Calculations on La3Pt4Cu2 (C2/m) with r2SCAN yield a CIE 1976 lightness of 76, a CIE 1976 a* coordinate of -4, a color parameter b* of -2 and a C*_ab of 4.
Calculations on RaCl2 (Fm-3m) with HSE06 yield a calculated direct gap E_g^dir of 6.58 eV, a calculated electronic band gap E_g with SOC included of 6.46 eV and a calculated E_g^dir (with SOC) of 6.48 eV.
Calculations on KSnAs (P63mc) with r2SCAN+rVV10 yield a band gap pressure coefficient of 103 meV/GPa, a calculated band-gap deformation potential dE_g/d ln V of -3.11 eV, a calculated logarithmic volume derivative of the minimum direct bandgap of -2.67 eV and a modulus of hydrostatic compression of 30.3 GPa.
Calculations on Ga2(TeO3)3·3H2O (R3c) with r2SCAN yield a Ga 4s PDOS per atom integrated over occupied states of 0.5, a mean energy of the filled gallium 4s states measured from the valence band edge of -6.39 eV, a Ga 4p PDOS per atom integrated over occupied states of 0.8, a mean energy of the filled gallium 4p states measured from the valence band edge of -4.23 eV, a H 1s PDOS per atom integrated over occupied states of 0.4 and a mean energy of the filled hydrogen 1s states measured from the valence band edge of -7.39 eV.
Calculations on Ruddlesden–Popper K2NiF4 with r2SCAN+U yield a shear modulus μ of 26.7 GPa, an elastic modulus (E) of 68.9 GPa, a Poisson ratio (ν) of 0.29, a ρ of 3.37 g/cc, a modulus of hydrostatic compression of 54.7 GPa and an A_U of 0.73. Measurements on it find a bulk modulus of 56.3 GPa (powder, 300 K, Murnaghan fit, X-ray diffraction).
With r2SCAN, we obtain for Zr3O3N2 (Cm) a m_h* along b of 0.65 m_0 and an effective mass of holes in a direction inclined at 17° to [10−1] of 2.1 m_0.
With r2SCAN+rVV10, we obtain for RbNaLiP (R3m) an electron density-of-states effective mass of 0.17 m_0, a N_C (300 K) of 1.8e+18 cm^-3, an energy distance from the lowest conduction band to the next of 4.13 eV, an effective mass (holes) of 1.2 m_0, a density-of-states mass m_d* for holes of 3.5 m_0 and a N_v at room temperature of 1.6e+20 cm^-3.
Calculations on CsPb2NpO6 (R3) with HSE06 yield a calculated direct gap E_g^dir of 2.38 eV, a calculated electronic band gap E_g with SOC included of 1.98 eV and a calculated E_g^dir (with SOC) of 2.03 eV.
With r2SCAN, we obtain for Sc4AsSeS2 (P2/m) an ω_p of 4.11 eV, a r.m.s. Fermi speed of 5.25 ×10⁵ m/s, a ρλ of 16.2 ×10⁻¹⁶ Ω m², a lowest Drude plasma frequency of 3.75 eV, an ω_p,max of 4.37 eV and a ρλ along the most favorable axis of 14.7 ×10⁻¹⁶ Ω m².
Calculations on CsBi (P21/c) with r2SCAN+rVV10 yield a formation enthalpy of -0.5 eV atom⁻¹.
With r2SCAN+rVV10, we obtain for C28H18N4O8Zn2 (P-1) an electron effective mass along an axis tilted 17 degrees from [110] of 2.0 m_0 and an electron effective mass along an axis tilted 8 degrees from [1−10] of 11 m_0.
With r2SCAN, we obtain for Hf2NbRu5B2 (P4/mbm) a shortest Ru–B distance of 2.21 Å, a shortest Nb–Ru distance of 2.65 Å and a shortest Hf–B distance of 2.70 Å.